Calculated properties

Crystal & Space group & System & Functional & Remark & Result & lab value \\
\hline
BaSr3Cl8 & Pm-3m, No. 221 & - & DFT (PBEsol) & - & B_0 37 GPa & - \\
cesium hexafluoroarsenate (CsAsF6) & R-3, No. 148 & - & r2SCAN meta-GGA & - & CBM effective mass 0.91 m₀ & - \\
Ag4SeTe & Pc & (010) surface, 8.7 Å film & DFT-LDA & doubtful: it includes the strain energy of another functional's geometry & γ_surf 0.5 J/m2 & - \\
K2NaCl3 & I4/mmm, No. 139 & (110) face, thickness t = 6.2 Å & DFT (PBE) & - & γ_surf 0.1 J/m2 & - \\
NbW3Se8 & Pmm2, No. 25 & neutral Se-on-W antisite defect (site 1 of 3), 24 atoms per supercell & PBE+D3(BJ) & - & average outward relaxation of the first-neighbor shell around the defect 0.098 angstrom; maximum displacement of a host atom from its unrelaxed position 0.172 angstrom & - \\
SnGeSi2O8 & P1 & - & DFT (PBEsol) & - & mean atomic volume 18 Å3/atom & - \\
orthorhombic calcium chloride & Pnnm, No. 58 & - & MS2 & doubtful: it includes the strain energy of another functional's geometry & ΔE_f -2.6 eV atom⁻¹ & formation enthalpy -801 kJ/mol (298 K) \\
B2 cobalt aluminide & Pm-3m, No. 221 & (110) face, thickness t = 6.0 Å & r2SCAN meta-GGA & - & N(E) within ~0.2 eV of E_F 0.733 states/eV per atom & - \\
In3Ga2AlP6 & P1, No. 1 & Cd substitutional on In (site 1 of 2), 1 out of 9 & DFT (PBEsol) & - & substitution energy E_sub 1.0 eV & - \\
wurtzite aluminum arsenide & - & (10-10) face, thickness t = 7.0 Å & PBE+D3(BJ) & - & theoretical E_g 1.6 eV & bulk AlAs (F-43m): band gap 2.16 eV (approximate) \\
chromium silicon telluride (CrSiTe3) & R-3, No. 148 & P substitutional on Te, 1 out of 18 & r2SCAN+rVV10 & - & cell spin magnetic moment 17 Bohr magnetons; largest local magnetic moment (spin contribution) 3.130 Bohr magnetons & - \\
Ga2Al3As3Sb2 & P1 & neutral As interstitial, 30-atom cell, from the pure elements & DFT (PBE) & doubtful: it includes the strain energy of another functional's geometry & formation energy E_f 2.8 eV & - \\